Computed values

trigonal InBPAs (11-20) [P3m1] (3.7 Å film) was studied in PBEsol+D3(BJ), where its valence band maximum below the vacuum level equals 5.38 eV.